{"formula": "WMoGe2Si2", "sg": "Amm2", "case": "(010) surface, 4.6 Å film", "xc": "MACE-MPA-0 (machine-learned potential)", "E_surf [J/m2]": 1.5}